Computed values

Formula  Space group  Case  Method  ¹⁷O Fermi contact term [MHz]  ¹⁷O dipolar hyperfine coupling T (A∥ = a_iso + 2T) [MHz]  ¹⁷O NQCC [MHz]  Quadrupolar asymmetry parameter ηQ  Spin density integrated over the atom's Voronoi cell [electrons]  Local s-channel spin population (PAW-sphere projection) [electrons]
HfZrO4  Pc  Sc on Hf's site next to a vacancy of O, polar orthorhombic phase, Hf and Zr in alternate (001) planes, charge +2, spin 1/2, on the O site with 2 Hf and 1 Zr at a mean 2.11 Å, about C1 symmetry, nucleus: O with 1 Hf at 2.09 Å and 2 Zr at 2.10 to 2.16 Å, 2.6 Å from the atom with the most spin  hybrid DFT (HSE06)  -6.81  -6.18  1.06  0.67  0.033  0.001